First-principles data

* TiCoCu$_{2}$(110) surface in Pmmm, 4.3-Å-thick slab: DFT-PBE (remark: doubtful) magnetic moment 0.04 μB per atom
* Co$_{2}$C(100) surface in Pnnm, 8.6-Å-thick slab: DFT-r2SCAN magnetic moment 0.41 μB per atom
* V$_{2}$MnFe(110) surface in P4/mmm, 6.0-Å-thick slab: DFT-PBEsol magnetic moment 0.18 μB per atom
* MoCo$_{3}$(111) surface in Pm$\bar{3}$m, 6.1-Å-thick slab: DFT-r2SCAN (remark: doubtful) magnetic moment 0.53 μB per atom
* Ti$_{3}$VO$_{8}$ in Cm: DFT-HSE06 magnetic moment 0.08 μB per atom
* FePt(11$\bar{2}$0) surface in R$\bar{3}$m, 5.4-Å-thick slab: DFT-PBE magnetic moment 1.69 μB per atom
* CrTaO4 in Pmn21, (100) surface, 9.1 Å film: WC magnetic moment 0.50 μB per atom
* VNbN$_{2}$(11$\bar{2}$0) surface in P$\bar{6}$m2, 5.7-Å-thick slab: DFT-PBEsol magnetic moment 0.14 μB per atom
* Co$_{2}$PtPd(110) surface in Pmmm, 8.7-Å-thick slab: DFT-PBE magnetic moment 1.15 μB per atom
* ordered CrAs$_{0.5}$Sb$_{0.5}$ in P$\bar{6}$m2: BLYP magnetic moment 1.38 μB per atom
* Ru9Hg3B2C in P-3m1: MS2 magnetic moment 0.37 μB per atom
* TiBiSc2O6 in R3: WC magnetic moment 0.09 μB per atom
* NiAs-type CrSb(10$\bar{1}$0) surface, 13.7-Å-thick slab: r2SCAN+rVV10 magnetic moment 1.51 μB per atom
* Hf2ZrVN4 in Cmmm: DFT-PBEsol magnetic moment 0.12 μB per atom
* Cr$_{3}$Te$_{2}$Se in P$\bar{6}$m2: DFT-PBE magnetic moment 1.99 μB per atom
* MnCoAl$_{2}$ in P4/mmm: DFT-PBEsol magnetic moment 0.51 μB per atom